Compound & Symmetry & System & Method & Computed minimum vertical band gap [eV] \\
\hline
monoclinic Ge2PbTe3 & Cm & +2% (001) biaxial strain & hybrid DFT (HSE06) & 1.216 \\
ZrPtSn & F-43m & - & hybrid DFT (HSE06) & 2.181 \\